{"compound": "SnSi2O6", "space_group": "Ima2, orthorhombic", "method": "MACE-MPA-0 (machine-learned potential)", "formation energy from the elements [eV/atom]": -2.46}